Simulation summary

* Pt3CoCa2Si4 (P-4m2), neutral Ca_i, 30-atom cell: SOGGA density of states N(E) averaged over approximately EF ± 0.4 eV 0.456 states/eV per atom, spin polarisation in the vicinity of the Fermi level 0.13 %, maximum atom-resolved spin moment 0.292 μB
* Mn4V3Si (R-3m), Nb_V (8-fold site), 1 in 12: PBEsol density of states N(E) averaged over approximately EF ± 0.4 eV 0.674 states/eV per atom, spin polarisation in the vicinity of the Fermi level -24.17 %, net spin magnetic moment per cell 3.678 μB, maximum atom-resolved spin moment 0.540 μB
* Ta4Al2CN (P-3m1): WC density of states N(E) averaged over approximately EF ± 0.4 eV 0.305 states/eV per atom
* RuUSi (Pnma), Lu_U, 1 in 8: HSE06 (remark: doubtful: the cells may be in different spin or electronic states, so their differences needn't come from the stated change) density of states N(E) averaged over approximately EF ± 0.4 eV 0.372 states/eV per atom
* Pt6Ca3B2Si (C2/m): N12 density of states N(E) averaged over approximately EF ± 0.4 eV 0.346 states/eV per atom
* V3C (Pnma): HSE06 density of states N(E) averaged over approximately EF ± 0.4 eV 0.510 states/eV per atom
* CoYSb2 (P4/nmm): HSE06 density of states N(E) averaged over approximately EF ± 0.4 eV 0.388 states/eV per atom, spin polarisation in the vicinity of the Fermi level -39.82 %, maximum atom-resolved spin moment 1.789 μB
* A15 SnV3, Ag_V, 1 in 24: HSE06 density of states N(E) averaged over approximately EF ± 0.4 eV 0.646 states/eV per atom
* Zn4Cu3Ag (P4/mmm), Cd_Cu (site 3 of 3), 1 in 12: r2SCAN density of states N(E) averaged over approximately EF ± 0.4 eV 0.241 states/eV per atom
* Co3VSi5 (I-4m2), Ni_Co (next to 8 Si), 1 in 12: v2-sregTM density of states N(E) averaged over approximately EF ± 0.4 eV 0.334 states/eV per atom
* BiZrHfSb (P-3m1), Sn_Sb (next to 6 Zr), 1 in 8: r²SCAN+SOC density of states N(E) averaged over approximately EF ± 0.4 eV 0.403 states/eV per atom
* layered perovskite RuSr2O4, P_Ru, 1 in 5: r²SCAN+D3(BJ) (remark: doubtful: the average over energy may be far from the value at the Fermi level itself, and can even change the other way) density of states N(E) averaged over approximately EF ± 0.4 eV 0.355 states/eV per atom
* AgPtF6 (R-3), neutral Ag_Pt, 32-atom cell: r²SCAN+SOC density of states N(E) averaged over approximately EF ± 0.4 eV 0.471 states/eV per atom
* InAg2Y5 (I4/mcm), neutral O_i, 32-atom cell: HSE06 density of states N(E) averaged over approximately EF ± 0.4 eV 0.875 states/eV per atom
* Cu3AgSr2Sb4 (C222), Ba_Sr, 1 in 6: PBEsol+D3 density of states N(E) averaged over approximately EF ± 0.4 eV 0.314 states/eV per atom
* Al3IrTi (Pm-3m), neutral V_Ir, 30-atom cell: MGGAC density of states N(E) averaged over approximately EF ± 0.4 eV 0.593 states/eV per atom, spin polarisation in the vicinity of the Fermi level 31.58 %, net spin magnetic moment per cell 5.297 μB, maximum atom-resolved spin moment 0.975 μB